Relaxed structures from a DFT study of the Sb vacancy at the Al core of the 30° Shockley partial in AlSb (F-43m)

They can include metastable forms and reference structures, such as a clean host or a free molecule. Learned potentials proposed many of the starting structures, and made any amorphous part.

The defect in the dipole's cell (Al288Sb287, net moment 1 μB), relaxed in r2SCAN:
575
Lattice="23.3494 -21.4254 1.0394 22.1577 21.4254 -0.9375 0 0 17.4789" pbc="T T T"
Sb 13.612 10.257 -0.412
Al 31.303 11.132 -0.322
Al 16.142 11.18 -0.301
Sb 16.152 13.88 -0.311
Sb 18.736 6.687 -0.217
Sb 26.322 6.667 -0.17
Al 21.268 7.566 -0.176
Al 28.837 7.553 -0.221
Sb 21.231 10.242 -0.201
Sb 28.797 10.225 -0.235
Al 23.758 11.123 -0.188
Sb 23.752 13.8 -0.159
Al 18.7 14.739 -0.2
Al 26.272 14.686 -0.184
Sb 23.889 3.106 -0.082
Al 18.811 4.014 -0.136
Al 26.404 3.994 -0.102
Sb 18.749 17.422 -0.132
Sb 26.291 17.362 -0.107
Al 21.293 18.302 -0.074
Sb 14.124 -0.487 0.14
Al 24.036 0.434 0.051
Al 16.584 0.457 0.053
Al 14.147 -3.169 0.302
Al 29.303 -3.114 0.252
Sb 31.915 -7.566 0.419
Sb 34.47 -3.922 0.419
Al 11.689 -6.866 0.504
Al 34.444 -6.619 0.519
Sb 11.715 -4.235 0.509
Sb 9.14 -7.636 0.644
Al 6.638 -3.157 0.768
Al 37.008 -3.006 0.842
Sb 6.678 -0.462 0.925
Al 4.224 0.481 1.03
Sb 44.761 -0.436 1.108
Al 42.219 0.468 1.117
Sb 37.14 -0.348 1.275
Sb 4.597 3.136 1.317
Al 7.168 4.006 1.393
Sb 7.233 6.686 1.493
Al 37.565 4.112 1.643
Sb 37.616 6.769 1.677
Al 9.786 7.543 1.698
Sb 12.441 3.073 1.825
Sb 35.073 3.254 1.85
Al 32.604 7.602 1.815
Sb 32.578 10.267 1.838
Al 12.343 11.169 1.753
Sb 14.914 6.684 1.862
Al 17.447 7.585 1.944
Sb 17.421 10.269 1.898
Sb 10.427 -0.668 2
Al 14.973 4.006 1.952
Al 30.189 3.986 2.019
Sb 22.537 6.672 2.019
Sb 30.112 6.665 1.95
Al 25.061 7.554 2.016
Sb 25.019 10.228 1.995
Al 19.958 11.147 1.971
Al 27.538 11.111 1.958
Sb 19.96 13.828 1.99
Sb 27.522 13.784 1.985
Al 22.493 14.709 2.027
Sb 20.092 3.116 2.072
Sb 27.68 3.101 2.084
Al 22.617 3.998 2.092
Sb 22.535 17.387 2.106
Al 25.063 18.283 2.099
Sb 25.351 -0.456 2.228
Sb 32.739 -0.466 2.182
Al 27.873 0.43 2.192
Sb 17.753 -0.446 2.297
Al 12.818 0.446 2.256
Al 20.267 0.448 2.253
Sb 20.369 -18.295 2.39
Al 22.895 -17.397 2.351
Sb 22.982 -14.719 2.441
Al 23.002 -6.683 2.449
Sb 22.948 -4.009 2.377
Al 17.89 -3.12 2.407
Al 25.473 -3.127 2.383
Al 17.973 -13.794 2.514
Al 25.511 -13.829 2.451
Sb 25.546 -11.15 2.483
Sb 17.982 -11.124 2.539
Al 28.078 -10.266 2.529
Al 20.5 -10.242 2.487
Sb 20.481 -7.568 2.468
Sb 28.076 -7.588 2.501
Sb 15.386 -4.027 2.502
Sb 30.574 -4.02 2.484
Al 33.1 -3.09 2.537
Al 15.428 -6.703 2.555
Al 30.608 -6.695 2.58
Al 10.398 -3.284 2.621
Al 35.054 0.704 2.639
Sb 33.165 -11.185 2.685
Al 12.94 -10.282 2.688
Sb 12.926 -7.619 2.716
Sb 35.715 -7.561 2.73
Al 7.877 -6.763 2.845
Al 38.257 -6.678 2.933
Sb 7.884 -4.097 2.904
Sb 38.311 -3.996 2.993
Al 8.138 0.452 3.001
Al 40.87 -3.125 3.125
Sb 3.021 -0.457 3.209
Al 0.514 0.46 3.248
Sb 41.113 -0.457 3.356
Al 38.623 0.428 3.423
Sb 8.491 3.076 3.563
Sb 38.794 3.117 3.764
Al 11.072 3.905 3.942
Sb 11.071 6.609 3.914
Al 36.37 7.623 3.885
Al 33.876 4.178 4.042
Sb 33.838 6.816 4.02
Al 13.608 7.548 4.024
Sb 13.61 10.242 3.961
Al 31.322 11.121 4.049
Sb 18.727 6.683 4.146
Al 28.854 7.554 4.144
Sb 28.807 10.229 4.132
Al 16.149 11.139 4.081
Sb 16.168 13.822 4.089
Sb 16.265 3.114 4.178
Sb 31.439 3.1 4.208
Al 18.802 4.006 4.234
Sb 26.337 6.664 4.199
Al 21.26 7.567 4.191
Sb 21.227 10.245 4.16
Al 23.756 11.13 4.178
Sb 23.756 13.81 4.203
Al 18.707 14.705 4.188
Al 26.281 14.698 4.182
Sb 23.901 3.107 4.286
Al 26.417 3.988 4.267
Sb 18.758 17.381 4.274
Sb 26.325 17.38 4.256
Al 21.293 18.282 4.314
Sb 29.042 -0.467 4.448
Sb 21.577 -0.448 4.428
Al 16.423 0.45 4.449
Al 24.093 0.437 4.417
Al 31.538 0.408 4.395
Sb 24.14 -18.294 4.531
Al 26.682 -17.394 4.547
Al 19.134 -17.391 4.598
Sb 26.772 -14.717 4.639
Al 21.73 -13.821 4.636
Sb 24.264 -7.58 4.645
Sb 19.166 -4.013 4.588
Sb 26.742 -4.026 4.593
Al 21.68 -3.121 4.556
Al 29.268 -3.131 4.635
Sb 13.888 -0.468 4.564
Sb 19.212 -14.712 4.679
Al 29.313 -13.832 4.708
Sb 21.753 -11.143 4.669
Sb 29.356 -11.149 4.728
Al 24.277 -10.256 4.665
Al 16.727 -10.249 4.738
Sb 16.707 -7.579 4.724
Al 19.22 -6.686 4.656
Al 26.793 -6.7 4.671
Al 14.104 -3.139 4.676
Sb 14.219 -11.149 4.842
Al 31.897 -10.261 4.845
Sb 31.917 -7.567 4.786
Sb 34.484 -3.918 4.777
Al 11.63 -6.697 4.885
Al 34.45 -6.622 4.881
Sb 11.593 -3.998 4.894
Sb 9.136 -7.631 5.015
Al 6.696 -3.16 5.132
Al 37.066 -3.097 5.196
Sb 6.928 -0.473 5.238
Al 35.121 0.712 5.251
Al 4.384 0.45 5.368
Sb 44.8 -0.462 5.537
Al 42.311 0.457 5.598
Sb 37.446 -0.475 5.655
Sb 4.615 3.12 5.679
Al 7.178 3.992 5.743
Sb 7.238 6.675 5.852
Al 37.611 4.081 5.983
Sb 37.635 6.742 6.042
Al 9.788 7.537 6.061
Al 12.34 11.162 6.12
Sb 12.399 3.045 6.217
Sb 35.128 3.223 6.166
Sb 14.9 6.66 6.237
Al 32.602 7.606 6.245
Sb 32.578 10.269 6.234
Al 14.949 3.977 6.33
Sb 30.106 6.673 6.332
Al 17.442 7.557 6.318
Sb 17.427 10.235 6.276
Al 19.961 11.127 6.346
Al 27.535 11.104 6.325
Sb 20.097 3.119 6.437
Al 30.176 3.997 6.379
Sb 22.538 6.674 6.383
Al 25.062 7.552 6.379
Sb 25.014 10.226 6.359
Sb 19.974 13.805 6.37
Sb 27.513 13.777 6.356
Al 22.502 14.7 6.399
Sb 32.994 -0.396 6.535
Sb 27.673 3.1 6.469
Al 22.623 3.999 6.458
Sb 22.554 17.378 6.48
Al 25.077 18.285 6.462
Sb 17.783 -0.452 6.599
Sb 25.328 -0.458 6.645
Al 20.29 0.45 6.586
Al 27.842 0.43 6.645
Al 22.893 -17.392 6.732
Sb 20.369 -18.293 6.772
Sb 22.982 -14.716 6.815
Al 25.508 -13.82 6.824
Sb 20.478 -7.572 6.846
Al 22.999 -6.687 6.826
Sb 15.389 -4.035 6.843
Sb 22.942 -4.012 6.758
Sb 30.596 -3.999 6.846
Al 17.892 -3.124 6.762
Al 25.466 -3.131 6.764
Al 12.665 0.427 6.805
Al 17.983 -13.802 6.884
Sb 17.984 -11.131 6.916
Sb 25.546 -11.142 6.853
Al 28.08 -10.258 6.902
Al 20.5 -10.246 6.861
Sb 28.084 -7.578 6.87
Al 15.433 -6.71 6.911
Al 30.619 -6.681 6.944
Al 33.126 -3.055 6.889
Al 12.944 -10.295 7.03
Sb 12.931 -7.632 7.014
Sb 33.163 -11.192 7.053
Sb 35.707 -7.568 7.1
Al 7.868 -6.775 7.22
Al 10.369 -3.279 7.193
Al 38.257 -6.715 7.315
Sb 7.859 -4.111 7.306
Sb 38.308 -4.039 7.386
Al 40.859 -3.143 7.515
Sb 3.068 -0.453 7.537
Al 0.556 0.453 7.63
Al 7.98 0.479 7.551
Sb 10.359 -0.661 7.804
Sb 41.071 -0.471 7.784
Al 38.594 0.477 7.89
Sb 8.452 3.106 7.952
Sb 38.782 3.142 8.168
Al 11.049 3.919 8.323
Sb 11.061 6.618 8.287
Al 36.382 7.596 8.256
Sb 13.61 10.24 8.329
Al 33.909 4.004 8.409
Sb 33.882 6.687 8.394
Al 13.603 7.547 8.393
Al 31.302 11.128 8.423
Sb 16.284 3.114 8.545
Sb 18.734 6.687 8.522
Al 28.838 7.548 8.521
Sb 21.229 10.241 8.538
Sb 28.795 10.222 8.504
Al 16.155 11.119 8.453
Al 23.756 11.122 8.549
Sb 16.184 13.797 8.459
Sb 31.424 3.123 8.58
Al 18.81 4.014 8.602
Al 26.408 3.991 8.645
Sb 26.322 6.665 8.572
Al 21.266 7.565 8.561
Sb 23.75 13.798 8.58
Al 18.718 14.697 8.56
Al 26.27 14.685 8.554
Sb 18.783 17.374 8.643
Sb 26.29 17.361 8.634
Al 31.749 0.475 8.748
Sb 23.892 3.105 8.661
Al 21.316 18.282 8.687
Sb 21.527 -0.447 8.813
Sb 29.213 -0.448 8.816
Al 24.049 0.434 8.81
Al 16.581 0.457 8.789
Sb 24.145 -18.298 8.905
Al 26.688 -17.399 8.912
Al 21.664 -3.12 8.93
Sb 14.121 -0.487 8.876
Al 19.138 -17.401 8.989
Sb 26.772 -14.722 9.003
Al 21.731 -13.824 9.011
Sb 21.758 -11.145 9.041
Al 24.282 -10.253 9.037
Sb 24.276 -7.575 9.015
Al 19.205 -6.687 9.029
Al 26.805 -6.688 9.041
Sb 19.147 -4.011 8.961
Sb 26.763 -4.011 8.963
Al 14.145 -3.168 9.039
Al 29.296 -3.121 9.004
Sb 19.215 -14.721 9.056
Al 29.316 -13.846 9.072
Sb 29.353 -11.161 9.095
Al 16.715 -10.257 9.11
Sb 16.689 -7.582 9.098
Sb 34.443 -3.938 9.147
Sb 14.202 -11.153 9.214
Al 31.892 -10.271 9.213
Sb 31.904 -7.578 9.155
Al 11.685 -6.864 9.242
Al 34.432 -6.636 9.249
Sb 11.712 -4.234 9.246
Sb 9.138 -7.639 9.384
Al 6.636 -3.157 9.507
Al 37.012 -3.133 9.554
Sb 6.675 -0.463 9.669
Al 4.22 0.479 9.783
Sb 44.797 -0.459 9.929
Sb 37.204 -0.49 9.956
Al 42.264 0.428 10.022
Sb 4.594 3.135 10.06
Al 7.165 4.004 10.133
Sb 7.23 6.684 10.234
Al 37.606 4.037 10.432
Sb 37.64 6.71 10.425
Al 9.784 7.539 10.439
Al 12.339 11.157 10.49
Sb 12.44 3.072 10.564
Sb 35.119 3.182 10.629
Sb 14.913 6.681 10.603
Al 32.609 7.595 10.574
Sb 32.58 10.261 10.583
Sb 10.426 -0.667 10.731
Al 14.972 4.003 10.691
Sb 30.111 6.673 10.699
Al 17.45 7.572 10.694
Sb 25.016 10.229 10.733
Sb 17.427 10.252 10.662
Al 19.962 11.133 10.721
Al 27.535 11.111 10.695
Sb 27.52 13.783 10.722
Sb 20.088 3.117 10.811
Sb 27.682 3.1 10.836
Al 22.614 4 10.83
Al 30.186 3.996 10.782
Sb 22.533 6.673 10.757
Al 25.056 7.555 10.754
Sb 19.971 13.811 10.753
Al 22.501 14.697 10.776
Al 25.072 18.277 10.848
Sb 22.548 17.373 10.865
Sb 25.377 -0.452 10.992
Sb 17.746 -0.446 11.034
Sb 32.953 -0.409 11.042
Al 12.817 0.445 10.993
Al 20.258 0.449 10.991
Al 27.91 0.432 10.986
Al 22.891 -17.406 11.112
Sb 22.951 -4.009 11.121
Al 17.887 -3.12 11.146
Al 25.477 -3.125 11.131
Sb 20.364 -18.32 11.159
Sb 22.979 -14.727 11.188
Al 25.509 -13.831 11.195
Sb 25.546 -11.15 11.224
Al 20.499 -10.249 11.229
Sb 20.482 -7.574 11.209
Sb 28.083 -7.58 11.241
Al 23.003 -6.684 11.192
Sb 15.384 -4.027 11.239
Sb 30.591 -4.002 11.223
Al 17.981 -13.814 11.26
Sb 17.984 -11.14 11.281
Al 28.08 -10.261 11.27
Al 15.426 -6.703 11.291
Al 30.618 -6.683 11.317
Al 33.123 -3.074 11.291
Sb 33.161 -11.191 11.425
Al 12.939 -10.282 11.417
Al 10.396 -3.281 11.357
Sb 12.924 -7.619 11.45
Sb 35.709 -7.574 11.461
Al 7.875 -6.761 11.581
Sb 7.883 -4.095 11.642
Al 35.362 0.667 11.554
Al 38.26 -6.74 11.673
Sb 38.337 -4.067 11.697
Al 8.144 0.454 11.738
Al 40.875 -3.146 11.873
Sb 3.038 -0.464 11.975
Al 0.535 0.45 12.042
Sb 40.899 -0.474 12.193
Sb 8.495 3.078 12.302
Al 38.251 0.218 12.352
Sb 38.745 2.977 12.593
Al 36.375 7.628 12.603
Al 11.076 3.907 12.681
Sb 11.073 6.611 12.654
Sb 13.611 10.246 12.702
Al 33.901 4.136 12.79
Sb 33.857 6.784 12.765
Al 13.61 7.55 12.765
Al 16.146 11.147 12.836
Al 31.317 11.131 12.783
Sb 16.263 3.114 12.918
Sb 18.728 6.68 12.896
Sb 26.33 6.67 12.937
Al 21.26 7.563 12.934
Al 28.844 7.564 12.884
Sb 21.231 10.24 12.909
Sb 28.803 10.236 12.871
Al 23.759 11.126 12.921
Sb 16.163 13.836 12.851
Al 18.705 14.713 12.938
Al 26.286 14.694 12.924
Sb 23.894 3.109 13.025
Sb 31.451 3.112 12.964
Al 18.8 4.004 12.976
Al 26.408 3.996 13.008
Sb 23.763 13.803 12.951
Sb 18.748 17.389 13.034
Sb 26.334 17.374 13.001
Al 21.286 18.28 13.057
Sb 21.565 -0.449 13.163
Sb 29.169 -0.445 13.22
Al 16.418 0.45 13.187
Al 24.076 0.439 13.151
Al 31.705 0.436 13.228
Sb 24.148 -18.298 13.284
Al 26.687 -17.392 13.293
Sb 19.164 -4.013 13.326
Sb 26.763 -4.013 13.336
Al 21.677 -3.12 13.295
Sb 13.884 -0.468 13.303
Al 19.098 -17.465 13.372
Sb 19.191 -14.764 13.428
Sb 26.774 -14.714 13.382
Al 21.711 -13.845 13.38
Al 29.315 -13.827 13.449
Sb 21.747 -11.159 13.41
Al 24.273 -10.26 13.405
Sb 24.271 -7.58 13.385
Al 19.219 -6.685 13.394
Al 26.802 -6.691 13.413
Al 14.102 -3.138 13.414
Al 29.296 -3.117 13.384
Sb 29.361 -11.142 13.467
Al 16.726 -10.248 13.472
Sb 16.705 -7.578 13.46
Sb 31.926 -7.553 13.522
Sb 34.504 -3.9 13.504
Sb 14.217 -11.145 13.568
Al 31.902 -10.251 13.584
Al 11.628 -6.693 13.618
Al 34.466 -6.614 13.613
Sb 11.592 -3.994 13.63
Sb 9.134 -7.623 13.751
Al 37.068 -2.948 13.759
Al 6.703 -3.16 13.873
Sb 6.953 -0.475 13.98
Al 4.416 0.449 14.111
Sb 44.731 -0.462 14.289
Al 42.207 0.434 14.374
Al 35.998 0.576 14.384
Sb 4.628 3.122 14.418
Al 7.187 3.999 14.482
Sb 7.246 6.683 14.59
Al 37.607 4.17 14.739
Sb 37.635 6.812 14.774
Al 9.794 7.549 14.8
Sb 35.18 3.163 14.889
Al 12.347 11.181 14.859
Sb 12.402 3.046 14.958
Sb 14.902 6.664 14.978
Al 32.596 7.618 14.963
Sb 17.425 10.247 15.026
Sb 32.575 10.279 14.961
Al 14.95 3.98 15.071
Al 30.169 4.01 15.121
Sb 22.537 6.673 15.125
Sb 30.101 6.684 15.066
Al 17.44 7.565 15.064
Al 25.06 7.554 15.12
Sb 25.017 10.227 15.103
Al 19.961 11.131 15.089
Al 27.536 11.107 15.067
Sb 19.974 13.81 15.114
Sb 27.517 13.778 15.099
Al 22.503 14.701 15.14
Sb 20.095 3.117 15.178
Sb 27.668 3.105 15.2
Al 22.618 4 15.197
Sb 22.553 17.378 15.219
Al 25.078 18.284 15.2
Sb 17.775 -0.452 15.337
Sb 33.326 -0.351 15.288
Al 20.28 0.448 15.322
Al 27.829 0.432 15.35
Sb 25.318 -0.458 15.363
Sb 20.372 -18.315 15.53
Al 22.89 -17.392 15.476
Sb 22.945 -4.01 15.494
Al 17.89 -3.124 15.499
Al 25.469 -3.128 15.499
Al 12.668 0.428 15.548
Sb 22.979 -14.715 15.557
Al 17.992 -13.781 15.618
Al 25.507 -13.815 15.564
Sb 25.551 -11.136 15.592
Al 20.505 -10.237 15.598
Al 28.087 -10.246 15.641
Sb 20.481 -7.565 15.583
Sb 28.101 -7.563 15.609
Al 15.432 -6.707 15.646
Al 23.002 -6.683 15.563
Sb 15.387 -4.033 15.58
Sb 30.642 -3.972 15.585
Al 33.182 -3.013 15.64
Sb 17.989 -11.114 15.65
Sb 12.928 -7.624 15.747
Al 30.641 -6.66 15.685
Sb 33.17 -11.178 15.791
Al 12.94 -10.286 15.756
Sb 35.709 -7.542 15.838
Al 10.374 -3.279 15.935
Al 7.871 -6.772 15.96
Al 38.221 -6.585 16.016
Sb 7.863 -4.11 16.048
Sb 38.241 -3.853 16.061
Al 40.81 -3.044 16.228
Sb 3.079 -0.454 16.26
Al 0.569 0.454 16.334
Al 7.993 0.482 16.293
Sb 40.71 -0.358 16.448
Al 38.055 0.624 16.361
Sb 10.366 -0.661 16.551
Sb 8.458 3.11 16.692
Sb 38.753 3.192 16.906
Sb 11.066 6.627 17.025
Al 36.365 7.637 16.986
Al 11.054 3.926 17.063
Al 33.91 4.024 17.099
Sb 33.872 6.705 17.101
Al 13.607 7.56 17.132
Sb 16.285 3.114 17.286
Sb 31.431 3.11 17.291
Al 31.74 0.446 17.36
Sb 21.518 -0.449 17.543
Sb 29.19 -0.445 17.493
Sb 24.16 -18.297 17.636
Al 26.698 -17.394 17.646
Al 19.118 -17.384 17.717
Sb 26.778 -14.717 17.739
Al 21.726 -13.816 17.75
Sb 19.146 -4.008 17.698
Sb 26.769 -4.01 17.697
Al 21.663 -3.12 17.665
Sb 19.207 -14.705 17.791
Al 29.321 -13.84 17.81
Sb 29.359 -11.154 17.834
Sb 21.759 -11.138 17.778
Al 16.714 -10.246 17.845
Al 24.283 -10.25 17.776
Sb 16.689 -7.574 17.835
Sb 24.278 -7.573 17.752
Al 19.205 -6.683 17.766
Al 26.808 -6.686 17.778
Sb 14.194 -11.121 17.947
Al 31.898 -10.26 17.953
